When a (001)-oriented HfNi₄P₂ surface (P4₂/mnm) (film thickness 7.1 Å) is calculated with r2SCAN, the DOS near EF (about ±0.2 eV) is 0.665 states/eV per atom.